Simulation summary

Hg2Pb3SnS6 in P3m1 by vdW-DF2 => calculated energy band gap 0.44 eV
MgCdRh8Zn4Sn2 in I4/mmm by DFT-r2SCAN => ΔHf -0.49 eV atom⁻¹
PuCl3, 2D slab by DFT-HSE06 => maximum atom-resolved spin moment 4.968 μ_B
H-type La2Si2O7 in P-1, +1.6% uniaxial strain along [010] by DFT-HSE06 => calculated energy band gap 6.81 eV